Ho5Ga3 (P6_3/mcm, hexagonal) was studied in r2SCAN, where its V/N equals 25.6 A^3/atom.

CaCu2O4 (Pbcm) was studied in r2SCAN, where its main component Vzz of the EFG tensor at Ca equals -2.60 ×10²¹ V/m², its EFG asymmetry parameter η at the Ca site equals 0.18, its size of the Ca NMR quadrupolar coupling CQ equals 2.56 MHz, its highest zero-field quadrupole resonance frequency of the Ca nuclei equals 0.547 MHz, its main component Vzz of the EFG tensor at Cu equals -11.6 ×10²¹ V/m² and its EFG asymmetry parameter η at the Cu site equals 0.12.

Within r2SCAN+rVV10, NH4Cl·NH3 (Pca2_1, orthorhombic) is found to have a convex hull distance ΔE_hull of 10 meV atom⁻¹, a cohesive energy of 3.28 eV/atom and a calculated density of 0.94 g/cm3.

V2Cr3Si3 (Ibam, orthorhombic) was studied in r2SCAN, where its maximum sphere-projected spin moment equals 2.25 μB, its average spin splitting in the highest 1 eV of occupied states equals 0.031 eV, its mean spin splitting ⟨ΔEs⟩ of the empty bands (lowest 1 eV) equals 0.052 eV, its maximal spin polarization P of the charge current equals 7 % and its stabilization energy of the best altermagnetic state over the best competing magnetic state equals 0.6 meV per magnetic atom.

Within HSE06, lutetium oxybromide (R-3m, rhombohedral) is found to have a theoretical direct band gap of 5.16 eV, a theoretical Eg^SOC of 4.86 eV and a theoretical min. direct gap (incl. SOC) of 4.96 eV.

Sr2Ga3Al5 (Ibam, orthorhombic) was studied in r2SCAN, where its N(EF) equals 0.21 per eV per atom.

Sr2FeTaO6 (Fm-3m, cubic) was studied in r2SCAN+U, where its formation energy equals -3.02 eV/atom.

Within r2SCAN+rVV10, (NH4)2RuCl6 (Fm-3m, cubic) is found to have an electron effective mass of 2.80 mₑ.

Within r2SCAN+rVV10, ThSnTe3 (P2_1/m, monoclinic) is found to have an electron effective mass of 1.00 mₑ.

Na2ThPuN4 (P2/m, monoclinic) was studied in r2SCAN, where its electron m* (∥ b) equals 0.51 mₑ and its electron effective mass along a direction 9° from [100] equals 28 mₑ.

Within r2SCAN, Hf3Ti2Rh3 (P63/mcm) is found to have a V/N of 17.4 A^3/atom.

Within r2SCAN+rVV10 shifted to the HSE06 gap, Ag2InGaTe4 (I-42m, tetragonal) is found to have a theoretical E_onset − Eg of 0.03 eV, a direct absorption onset at α = 10 μm⁻¹ of 1.79 eV, an α_dir(589 nm) of 14 per μm and an ideal solar conversion efficiency of a 0.5 micron thick PV cell without phonon-assisted absorption of 20.1 %.